First-principles data

individual Pb atom on the (111) surface of Ag; RPBE (remark: the same calculation in r2SCAN+rVV10 missed its lab check on metal adatoms); atomic adsorption energy with respect to the isolated atom (negative means binding): -2.106 eV
Ni (space group Fm-3m), interstitial S, ferromagnetic, under 1 bar of S2, if no compound forms; PBEsol on rescaled RPBE geometries (remark: not checked against measurements); log₁₀ solubility of S (S/host atomic ratio) at 100 °C: -19.0; log₁₀ solubility of S (S/host atomic ratio) at 400 °C: -12.9; log₁₀ solubility of S (S/host atomic ratio) at 800 °C: -10.0
cubic CaF2 (space group Fm-3m, cubic), La(Ca)-Na(Ca) pair, charge 0, atom: F with 3 Ca at 2.40 Å and 1 La at 2.41 Å, 2.4 Å from the defect; PBEsol ΔSCF on r2SCAN geometries (remark: such values missed their lab check, which had only other elements); F 1s core-electron binding energy shift (ΔCEBE) relative to the pristine lattice: 0.47 eV
cubic CdTe, Tc(Cd) defect, net spin 4 μB at charge +1 and 5 μB at charge 0; HSE06 (remark: the spin is unsure; from an extrapolated curve; such values missed their lab check); relaxation energy in charge state +1, from the equilibrium geometry of charge state 0: 0.23 eV; HR factor, q = +1, starting at the q = 0 geometry: 30
V_O + NH complex near the a-Al2O3/a-InGaZnO4 interface, 0.2 Å into the amorphous InGaZnO4 from interface 1; r2SCAN (remark: one site in one model; shallow levels aren't counted; the passivant doesn't stay bonded at the defect; the defect moves or rebonds away from this site; includes a wider rearrangement of the stack; a more oxidized form may be more stable); most stable defect charge state with the Fermi energy at the amorphous InGaZnO4 valence-band edge: 6 e
Si–O bond scission in Si(OSiH3)(OH)2-OH, a molecular model of SiO2, via acidic hydrolysis with H3O⁺ in water, 3 further explicit waters, etchant at 1 mol/L, associative path; ωB97M-V/C-PCM//B3LYP-D4 (remark: this method missed its lab check; the change with temperature is unreliable; probably too high, as the hydronium must stay beside the bond); log10 of the per-bond transition state theory rate in s⁻¹ at 80 °C in 1 M etchant: 0.2; log10 of the per-bond transition state theory rate in s⁻¹ at 160 °C in 1 M etchant: 0.6
product complex of the gas-phase protolysis Sc(Me-amd)3 + HCl → Sc(Me-amd)2Cl + HMe-amd, singlet; HMe-amd: N,N'-dimethylacetamidine, Me-amd: N,N'-dimethylacetamidinate; ωB97X-D3(BJ); H-N bond distance (bond that forms during the reaction): 1.02 Å; Mayer bond order of the H–N bond formed in the reaction: 0.91
InGaZnO4 with an amorphous structure, O atom (bonded to 2 Ga and 1 Zn; 3.25 Å from the defect) at an O vacancy with one H 2.2 Å away (charge -1; as H on metal; the missing O was bonded to 1 Ga and 2 Zn; the metals nearest to the vacant site are Zn at 1.6 Å, Ga at 1.7 Å, Zn at 1.7 Å, Zn at 2.7 Å and Zn at 3.3 Å); r2SCAN (remark: such values missed their lab check; a learned potential made the glass; it may ionize in a larger cell; metals trap two of the electrons, and in HSE06 such forms are almost never as stable as charge +1); ¹⁷O quadrupole coupling constant (C_Q): 4.76 MHz; electric field gradient asymmetry parameter: 0.19
AlH(CH3)2(g) + CH3C(O)OH(g) → AlH(CH3C(O)O)(CH3)(g) + CH4(g); CCSD(T)//ωB97X-D3(BJ); ΔrH(298 K): -223.2 kJ mol⁻¹
gaseous Si(OMe)3(dmae), name: (2-dimethylaminoethoxy)trimethoxysilane; ωB97M-V without VV10//ωB97X-D3(BJ) (remark: not checked against measurements); mean static electronic polarisability: 19.9 Å^3
short-circuited metal-insulator-metal stack of Rh(110), tetragonal P42/nmc ZrO2(100) and Rh(110), 8 cation planes thick, clamped to the polar phase's lattice, pseudocubic indices, fourfold axis in the plane along the polar phase's long axis, fcc Rh strained to fit the film, abrupt single-domain model; HSE06 band edges on the r2SCAN+rVV10 line-up (remark: this method missed its lab check); ΦBn averaged over both interfaces: 2.21 eV; two-interface average hole barrier Φh: 3.54 eV
HfO2 on InGa3Zn2O8 (both amorphous), In atom (bonded to 5 O at 2.04 to 2.34 Å; 2.9 Å from the defect's centre; 3.6 Å into the amorphous InGa3Zn2O8 from the interface) at C on O's site with added H (charge +7; 2.9 Å into the amorphous InGa3Zn2O8 from the interface) in a stack; r2SCAN ΔSCF on HSE06 geometries (remark: atoms' shifts narrowly missed their lab check; one small model of the interface; includes a wider rearrangement of the stack; an unsure alignment; atoms move off their sites); In 3d CLS vs. the same atom with the defect absent: 0.80 eV
one Sc atom on free-standing pristine monolayer GaSe; HSE06+rVV10 on r2SCAN+rVV10 geometries (remark: the same calculation in r2SCAN+rVV10 missed its lab check; may not be converged); transition-state energy for penetration relative to the free atom: -1.58 eV
amorphous InGaO_x (In/Ga = 3/1), In atom (bonded to 5 O; 3.95 Å from the defect) at an O vacancy (charge +2; the missing O was bonded to 3 In; nearest metals In at 2.2 Å, In at 2.3 Å, In at 2.4 Å, Ga at 3.6 Å and Ga at 3.8 Å); r2SCAN (remark: such values missed their lab check, which had only other elements; a learned potential made the glass; includes a lasting rearrangement of the glass); ¹¹⁵In quadrupolar coupling constant C_Q: -267 MHz; electric field gradient asymmetry parameter: 0.77
HfZrO4 (space group Pc, monoclinic), Sr(Hf)-W(Hf) pair, polar orthorhombic phase, Hf and Zr in alternate (001) planes, charge +1, spin 1/2, about C1 symmetry, nucleus: O with 2 Hf at 2.02 to 2.15 Å and 1 Zr at 2.16 Å, 4.56 Å from the atom with the most spin; PBEsol on HSE06 geometries (remark: this charge is never the stable one); isotropic ¹⁷O hyperfine constant A_iso: -2.55 MHz; ¹⁷O anisotropic hfi parameter (A∥ − a)/2: -5.86 MHz; electric quadrupole interaction constant eQV_zz/h of O-17: 1.12 MHz; local spin population from Voronoi analysis: 0.037 electrons
wurtzite AlN (space group P63mc), Sc on Al's site next to a vacancy of Al, in its lowest form at each charge; HSE06 (remark: not checked against measurements); Fermi level above EV at which the stable charge state changes between -2 and -3, for a hydrostatic volume change of -1.5%: 2.814 eV; Fermi level above EV at which the stable charge state changes between -2 and -3, for a hydrostatic volume change of +1.5%: 2.779 eV; CTL (-2/-3) referenced to the valence band edge, -2% in-plane biaxial strain on (001): 3.169 eV; CTL (-2/-3) referenced to the valence band edge, +2% in-plane biaxial strain on (001): 2.459 eV; (-2/-3) charge transition level above the VBM at -1% strain under uniaxial stress along [100], most favorable defect orientation: 2.869 eV; (-2/-3) charge transition level above the VBM at +1% strain under uniaxial stress along [100], most favorable defect orientation: 2.723 eV